Simulation summary

1. orthorhombic CeCoSi2 in Cmcm, point defect Ga_{Si} (3-fold site), site fraction 1/16: GGA-PBEsol substitution energy 0.64 eV
2. chalcopyrite AgAlS2, point defect Na_{Ag}, site fraction 1/10: HSE06 substitution energy -1.70 eV
3. monoclinic GeGa4Se7 in Pc, point defect Cl_{Se} (site 2 of 7), site fraction 1/28: HSE06 (remark: doubtful: a missing or small moment may come from starting with too little spin, or none) substitution energy 1.43 eV
4. tetragonal ScZrRuIn in P4mm, point defect Ti_{Sc}, site fraction 1/8: GGA-PBEsol substitution energy 0.60 eV
5. γ-TiCu in P4/nmm, point defect Mn_{Ti}, site fraction 1/16: GGA-PBEsol substitution energy 0.90 eV
6. ilmenite LiNbO3, point defect Fe_{Li}, site fraction 1/8: GGA-PBEsol substitution energy 3.84 eV
7. rhombohedral Sc4Pt3Ag in R-3m, point defect W_{Sc} (8-fold site), site fraction 1/16: SCAN+rVV10 (remark: doubtful: it includes the strain energy of another functional's geometry) substitution energy 3.63 eV
8. B2 RuAl in Pm-3m, Pd substituting for Ru, 1 in 16: r²SCAN substitution energy -0.98 eV
9. tetragonal Cu2Sn in P4/nmm, point defect Ga_{Sn}, site fraction 1/8: r2SCAN+SOC substitution energy 0.09 eV
10. monoclinic Ta2Mo2SSe7 in Pm, point defect I_{Se} (site 4 of 7), site fraction 1/14: HSE06+D3(BJ) substitution energy -0.19 eV
11. tetragonal SrTiO3 in I4/mcm, point defect Nb_{Ti}, site fraction 1/8: BLYP (remark: doubtful: it includes the strain energy of another functional's geometry) substitution energy 1.31 eV
12. wolframite-type MgWO4 in P2/c, point defect Si_{W}, site fraction 1/4: r²SCAN (remark: doubtful: it includes the strain energy of another functional's geometry) substitution energy 3.38 eV